Computed values

| compound | space group | case | functional | remark | result |
|---|---|---|---|---|---|
| gaseous WF5(NHMe) | - | name: pentafluoro(methylamido)tungsten | binary-encounter-Bethe (BEB) theory on Hartree-Fock orbitals with an ωB97M-V threshold | not checked against measurements; Hartree-Fock's electronic state may differ from DFT's | maximum total electron-impact ionization cross section 12.2 Å²; electron energy at the peak of the ionisation cross section 111 eV |
| the gas-phase dissociative ionization e⁻ + YCl2(SH) → YCl(SH) + Cl⁺ + 2 e⁻ | - | - | CCSD(T)//ωB97X-D3(BJ) | not checked against measurements | thermochemical onset at 0 K 18.26 eV |
| SiH₂ adsorbed on the clean α-Al₂O₃(0001) surface | - | adsorbed as the whole molecule, 0.73 per square nanometre | HSE06-D3//r²SCAN+rVV10 | not checked against measurements; at best metastable, as a reacted form is lower in r2SCAN+rVV10 | adsorption energy, defined as E(adsorbate/surface) − E(surface) − E(free adsorbate) -2.51 eV |
| AlMo₃ | Pm3̄n | self-supporting film (orientation (111), thickness 0.75 nm), thickness 11 atomic layers, two Al-terminated surfaces, T = 300 K, I ∥ [101̄], resolved by atomic-sphere weights | DFT-r2SCAN | very sensitive to the Fermi level | ballistic conductance projected onto layer 7 from the top (Al), normalised to the total 0.2 %; ballistic conductance projected onto layer 8 from the top (Mo), normalised to the total 13.5 %; ballistic conductance projected onto layer 9 from the top (Al), normalised to the total 0.6 %; ballistic conductance projected onto layer 10 from the top (Mo), normalised to the total 24.9 %; ballistic conductance projected onto layer 11 from the top (Al), normalised to the total 0.8 % |
| reaction chd* → cyclo[CH2CHCHCHCHCH]* + H* on Si-terminated C49-TiSi2(021) (axes a < c < b) | - | chd: 1,3-cyclohexadiene | harmonic transition-state theory on optB88-vdW//rev-vdW-DF2 | the same calculation in rev-vdW-DF2 missed its lab check on barriers; the surface itself rearranges | 300 °C reverse rate constant per site at unit coverages, log10(k/s⁻¹) 4.9 |
| planar-constrained hexagonal h-GaN with 8.33% of the cations replaced by Dy | - | fully relaxed, single Ga₄₄Dy₄N₄₈ SQS | DFT-r2SCAN | not checked against measurements | energy relative to the wurtzite-type (B4) structure 425.7 meV per formula unit |
| thermal ALD growth of Mo on the Mo(110) surface by alternating pulses of CpMo(η3-allyl)(CO)2 and N₂O | - | doses: 10 Pa for 2 s then 100 Pa for 10 s, with 5 s purges | a mean-field microkinetic model on RPBE//rev-vdW-DF2 (worse than guessing on published processes) | this model missed its lab check; the precursor already loosens a ligand as it lands; the model has no sink for the precursor's carbon, so any that stays limits growth; no sign that the precursor is stable; saturation is unsure, as dense layers rebuild the surface | atomic layer deposition window, upper temperature (scanned 50–400 °C) 400 °C |
| amorphous In-Ga-Zn-O (In:Ga:Zn = 1:2:1) | - | H atom (of a hydroxyl; nearest O at 0.978 and 2.04 Å; its O has Ga at 2.07 Å (which has 5 O), In at 2.23 Å (6 O), In at 2.25 Å (5 O)) at interstitial H (charge +1; as a hydroxyl; nearest metals Ga at 2.5 Å, In at 2.7 Å, Zn at 2.7 Å, In at 2.9 Å and Ga at 2.9 Å) | LAK on r²SCAN geometries | such values missed their lab check, which had only other elements; a learned potential made the glass | quadrupolar coupling C_Q(²H) 0.256 MHz; quadrupole asymmetry parameter η 0.05 |
| an O vacancy near the interface of SiO2 on 4H-SiC(11-20) | - | 0.0 Å into the amorphous SiO2 from interface 1, total charge 0, reaction: Si-Si + H2O → Si-OH + H-Si | RPBE | one path at one site in one model; an end point may not be fully relaxed; may include a change elsewhere in the stack; not checked against measurements | IS energy referenced to the separated reactants, neutral site and gas-phase H₂O 1.06 eV; apparent reaction barrier measured from the isolated neutral site and gaseous H₂O 2.28 eV; relative energy of the final state (zero: separated neutral site and H₂O gas molecule) 0.89 eV |
| gas-phase reaction NbCl5(C2H4) → NbCl5 + C2H4 | - | - | r²SCAN-D4//PBE0-D3(BJ) | not checked against measurements | reaction enthalpy for bond cleavage at 298 K 21.9 kJ/mol |
| baddeleyite (O₂Zr) | - | complex of an O vacancy and a Cl-for-O substitution, charge -2, spin 1/2, on the O site with 4 Zr at a mean 2.21 Å and the O site with 3 Zr at a mean 2.09 Å, about C1 symmetry, nucleus: Zr with 6 O at 2.06 to 2.26 Å, 3.47 Å from the atom with the most spin | DFT-HSE06 | - | spin-up minus spin-down electron count in the atom's Voronoi cell 0.111 electrons; s-orbital spin population in the atom's PAW sphere 0.010 electrons; net p-electron spin within the atom's projector augmented-wave sphere 0.002 electrons; Nd↑ − Nd↓ in the atom's PAW sphere 0.061 electrons |
| gas-phase electron-impact dissociative ionization e + TiHCl₃ → TiCl₃⁺ + H + 2e | - | - | B2GP-PLYP-D3(BJ)//ωB97X-D3(BJ) | not checked against measurements | thermochemical onset at 0 K 10.92 eV |
| amorphous In-Ga-Zn-O (In:Ga:Zn = 3:1:2) | - | O atom (bonded to 4 In; to 3 In without the defect; 2.58 Å from the defect) at an O vacancy holding one H (charge +1; as H on metal; the missing O was bonded to 3 In; nearest metals In at 2.0 Å, In at 2.0 Å, In at 2.2 Å, Ga at 3.5 Å and Zn at 3.7 Å) | HSE06 on r²SCAN geometries | such values missed their lab check; a learned potential made the glass | ¹⁷O quadrupolar coupling constant C_Q 3.02 MHz |
| amorphous In-Ga-Zn-O (In:Ga:Zn = 2:1:1) | - | Zn atom (bonded to 5 O; 3.49 Å from the defect) at an O vacancy (charge 0; the missing O was bonded to 3 In and 1 Zn; nearest metals Zn at 1.7 Å, In at 1.8 Å, In at 2.2 Å, In at 2.6 Å and Zn at 3.5 Å) | LAK on r²SCAN geometries | such values missed their lab check; a learned potential made the glass | ⁶⁷Zn quadrupolar coupling constant C_Q 9.7 MHz |
| Mo occupying Ru sites at a symmetric tilt boundary in CsCl-type RuAl (Σ = 5, boundary plane (310), tilt axis [001]) | - | segregant areal density 1.18 nm^-2 | DFT-r2SCAN | not checked against measurements | minimum E_seg with respect to an equivalent bulk RuAl site (negative if bound) -1.17 eV |
| the reaction CH3CHC(O)CHCHC* → CH2CHC(O)CHCHC* + H* on Rh(211) | - | - | rev-vdW-DF2 | this method missed its lab check | activation energy from the adsorbed reactant 0.29 eV |